We ran PBE0@PBE on Mg2H2SnO5 in #44 and found that its theoretical bandgap energy is 5.02 eV.
When PbY2ZrO6 in #121 is calculated with DFT-PBE, the theoretical bandgap energy is 2.27 eV.